{"compound": "cyclo[CCCH2CHCCHCHCH]_ad + O_ad → cyclo[CCCHCHCCHCHCH]_ad + OH_ad on the (100) surface of Rh", "method": "rev-vdW-DF2", "r(C···H) of the scissile bond in the transition structure [angstrom]": 1.41, "TS H···O distance (bond formation) [angstrom]": 1.21, "TS imaginary mode frequency with a frozen slab (absolute value) [cm^-1]": 1391, "net Bader charge of the adsorbate at the transition state [e]": -1.10, "ZPVE correction to the forward barrier height [eV]": -0.15}